We ran PBEsol on rescaled r2SCAN geometries (VASP) on arsenic on a boron site at a coherent twin boundary (CTB) on (111) in BAs (boron monoarsenide) [F-43m] (a rotation twin, charge 0) (remark: not checked against measurements) and found that its E_seg at the site nearest the fault plane, negative for binding is 0.051 eV and its segregation energy at the lowest-energy site near the fault (negative = bound) is -0.242 eV. When a single I-for-Si substitution 2.6 Å under the mixed Si–Ti termination of Ti5Si3(0001) is calculated with r2SCAN+rVV10 on rescaled rev-vdW-DF2 geometries (remark: the same calculation in rev-vdW-DF2 missed its lab check on pure metals; the slab may have a lower magnetic state; reference state: run without spin, though it may be magnetic), the segregation energy ΔE_seg referenced to a like site 5.1 Å beneath the surface (negative values favour this site) is -0.04 eV. When Si-site Se at the (111) ISF in SiC (carborundum) [F-43m] (charge 0) is calculated with HSE06 on r2SCAN geometries (VASP) (remark: not checked against measurements; the charge may not stay on the guest; a lower structure may be missing), the E_seg at the site nearest the fault plane, negative for binding is -0.085 eV. When interstitial lithium at an intrinsic stacking fault on the (111) plane of InP (indium monophosphide) [F-43m] (charge +1) is calculated with PBEsol on rescaled r2SCAN geometries (VASP) (remark: not checked against measurements; uncertain by about 0.005 eV from the potential step across the fault), the minimum segregation energy over sites in the planar fault, for the side of the polar fault on which the defect has the lower energy, negative if bound to the fault is 0.157 eV and the dopant segregation energy at the most favorable site near the fault, taken from the side of the polar fault with the lower dopant energy, negative values meaning segregation is favored is -0.002 eV. When tin on a silver site at a coherent twin boundary (CTB) on (111) in Ag (metallic silver) [Fm-3m] is calculated with RPBE on rescaled r2SCAN geometries (VASP) (remark: not checked against measurements), the E_seg at the site nearest the fault plane, negative for binding is -0.018 eV. When Re_Ti at the unstable stacking fault along the 1/3[-12-10] slip path on (10-10) in Ti (titanium) [P6_3/mmc] is calculated with RPBE on r2SCAN geometries (remark: not checked against measurements; a lower structure may be missing), the E_seg at the site nearest the fault plane, negative for binding is -0.380 eV and the segregation energy at the lowest-energy site near the fault (negative = bound) is -0.555 eV. We ran rev-vdW-DF2 on Ta in place of one N atom in the top plane of the N-terminated ε-TaN(10-11) surface (Ta relaxes off the site) (remark: this method missed its lab check on pure metals; reference state: metastable, as a structure with a displaced host atom lies over 1 eV lower) and found that its segregation energy ΔE_seg referenced to a like site 4.8 Å beneath the surface (negative values favour this site) is -6.23 eV.